LDA predicts that Pb3Cd2S2Se3 (space group R3m) has an electron effective mass of 0.18 m₀.
r²SCAN predicts that CsKTe (space group F-43m) has an electron effective mass of 0.33 m₀.